DFT-HSE06 predicts that an O vacancy near the interface of a SiO₂ layer on the polar faces of Al₀.₂₅Ga₀.₇₅N (5.8 Å from the N-face Al₀.₂₅Ga₀.₇₅N (0001̄) interface (interface 2) into the amorphous SiO₂, bonded to 2 Si) (remark: one site in one model; a metastable level; a nearby site is lower; a lower state of another sort isn't counted; this method missed its lab check) has an E(+1/0) − E_V, with E_V of Al₀.₂₅Ga₀.₇₅N of 1.18 eV, an E_c − E(+1/0), Al₀.₂₅Ga₀.₇₅N of 2.54 eV, a +1/0 trap level above the valence band edge of amorphous SiO₂ of 2.01 eV and a conduction band minimum of amorphous SiO₂ minus the (+1/0) charge transition level of 5.46 eV.
r2SCAN+rVV10//rev-vdW-DF2 predicts that the reaction SiH2I2* → SiH2I* + I* on Si-terminated Mo3Si(110) precovered with 7.4 Br per nm² (1.35 nm² cell) (remark: the same calculation in rev-vdW-DF2 missed its lab check on clean surfaces' barriers; the layer rearranges into a higher form than its reference, and a lower one may exist; any barrier to entering the layer is left out) has a transition-state energy referenced to the vapour-phase reactant of 1.38 eV.
r2SCAN+rVV10 gives initially bare NbN(100) in which 2.6 N per nm² have been substituted by O (0.78 nm² supercell) (remark: a rebuilt layer, which a real surface needn't reach) a φ of 3.85 eV and a work function change upon surface modification of 0.67 eV.
RPBE//rev-vdW-DF2 gives the reaction MoO2(acac)2* → MoO2(CH3C(O)CHC(CH2)O)(acac)* + H* on Mo(321) precovered with 7.8 H per nm² (1.67 nm² cell, acac: acetylacetonate) (remark: the barrier may be far too high, as the path may not begin at the reactant's lowest pose; the clean surface was searched harder than the layer; further bonds break past the saddle) a ΔΔE_TS (covered − clean, each vs. gas phase) of 1.65 eV.
DFT-HSE06 predicts that a complex of F on the O site and Sc on the Hf site in ordered Hf₀.₅Zr₀.₅O₂ [Pc] (polar orthorhombic phase, Hf and Zr in alternate (001) planes, charge -1, spin 1/2, on the O site with 2 Hf and 1 Zr at a mean 2.11 Å, about C1 symmetry, nucleus: Zr with 7 O at 2.06 to 2.26 Å, 3.52 Å from the atom with the most spin) (remark: hardly checked against measurements for such a metal; the orbital term is left out, and may be large; the isotropic part lacks core polarization) has an anisotropic component (A∥ − A_iso)/2 of the ⁹¹Zr hyperfine tensor of 1.10 MHz.
r2SCAN molecular dynamics predicts that the O primary knock-on atom (PKA) in InGaZnO₄ (indium gallium zinc oxide) (layered, Ga/Zn-ordered structure, axes b < a < c, bonded to 2 Ga and 2 Zn, 182-atom cell at 0 K, kicked about 3° off [-100], 58° from pointing at a bonded neighbour, on a line that passes 0.5 Å from the Ga atom 3.9 Å ahead, one trajectory after a recoil of 24.8 eV) (remark: may be off, as a trajectory didn't conserve energy well) has a time of maximum E_pot of 19.5 fs, a distance between the recoiling atom and its original site at the time of maximum PE of 2.80 angstrom, a minimum Ga–Ga pair separation r_min attained in the simulation box of 2.89 angstrom, a d_min(Ga–In) reached in the cell of 2.78 angstrom, a d_min(Ga–O) reached in the cell of 1.29 angstrom and a d_min(Ga–Zn) reached in the cell of 2.80 angstrom.
TASK on r2SCAN geometries gives zinc-blende SiC (3C, F-43m) containing 7.6×10²⁰ Zn atoms/cm³ in place of 1.56% of the C atoms (neutral dopants in a periodic supercell, undoped r2SCAN lattice parameters, without SOC) (remark: not checked against measurements) a Zn character of the CBM of 1.9 % and an energy of the minority-spin conduction band edge relative to the majority-spin edge of 0.023 eV.
r2SCAN molecular dynamics gives the recoil ejection of SiCl from the surface of β-Si3N4(0001) with 6.0 NH2 and 6.0 NH per nm², then modified (NH2 replaced by Cl: 0.7 per nm²) (whole SiCl group kicked along the outward surface normal, 3 Si–N bonds to the surface, group's Si atom 2.30 Å below the topmost atom, 1.50 nm² cell, 0 K) (remark: not checked against measurements; it's so stretched that it may come apart) a residual outward E_trans of escaped SiCl (est., E_recoil = 44.05 eV) of 24.31 eV.
ωB97M-V/SMD//B3LYP-D4 gives the second intermediate in the aqueous cleavage of the Ge-O bond of Ge(OGeH3)2(OH)-OGeH3 (a cluster model of GeO2) by HF (3 further explicit waters, etchant at 1 mol/L, associative path; at this point: adduct) a Wiberg bond order between the central Ge and the leaving O of 0.76, an IAO-derived charge of the germanium center of 1.75 e, an IAO charge q(O) of the leaving atom of -0.93 e and a Ge–F Wiberg index for the newly created bond of 0.47.
B3LYP-D4/C-PCM predicts that H₃PO₄-assisted hydrolysis of the Ge–Ge bond in the germanium cluster model Ge(OH)₃-GeH₃ in aqueous solution (microsolvated by 3 extra waters, 1 mol/L etchant, associative route) (remark: this method missed its lab check; ωB97M-V's barriers for Ge and SiGe are far above those from measured etch rates) has a Gibbs free energy increase at 25 °C between the two points that define the ωB97M-V barrier of 165.6 kJ/mol.
rev-vdW-DF2 gives the reaction Ru(CH2CHCHCH2)(PhEt)(g) → Ru(s) + cyclo[C(CHCH2)CHCHCHCHCH](g) + 2 C2H4(g) (PhEt: ethylbenzene) (remark: this method missed its lab check, putting depositions too far uphill) an electronic energy change of the reaction, ΔE of 0.53 eV, a Gibbs free energy change at 200 °C for gaseous reactants and products each at 1 bar of -1.29 eV, a Gibbs free energy change at 300 °C for gaseous reactants and products each at 1 bar of -1.64 eV and a Gibbs free energy change at 400 °C for gaseous reactants and products each at 1 bar of -1.99 eV.
DD-PBE0 on HSE06 geometries predicts that a complex of Al on the Si site and a K interstitial defect in alpha-quartz silicon(IV) oxide [P3₂21] (charge +1, spin 1/2, about C1 symmetry, nucleus: Si with 4 O at 1.59 to 1.67 Å, 1.67 Å from the atom with the most spin) (remark: HSE06, which gave the structure, may spread the hole too far) has a site spin magnetisation (Voronoi-cell integration) of -0.006 electrons.